First-principles data

With transition-state theory on rev-vdW-DF2//r²SCAN+rVV10, we obtain for the reaction Hf(NMe2)4 → C8H23HfN4* + H* (by C-H scission; Hf(NMe2)4 = tetrakis(dimethylamido)hafnium) at a full inhibitor layer of butyltrihydroxysilane (bound by Si(nBu)(OH)3 → SiC4H11O3* + ½ H2; 5.4 per nm²), less one molecule per cell, on bare W(110) (1.48 nm² cell, gas at 10 Pa) (remark: not checked against measurements; from a constrained structure, not a true saddle; the reference layer relaxed to a lower form; with estimated vibrations) a log10 k_fwd (k_fwd in s⁻¹, adsorbed reactant) at 250 °C of -41.3.